According to r2SCAN meta-GGA, an added oxygen atom in amorphous WSi₂ (in one cell, at the highest saddle of the easiest endless path, with nearby atoms Si 1.71, Si 1.97, W 2.24 Å away) (remark: a learned potential made the glass) has a lowest (imaginary) vibrational frequency of O in the frozen host, of three modes of 145 cm⁻¹, a ν_2 of O (fixed host, ν_1 ≤ ν_2 ≤ ν_3) of 360 cm⁻¹ and a ν_max of the three O modes (host fixed) of 629 cm⁻¹.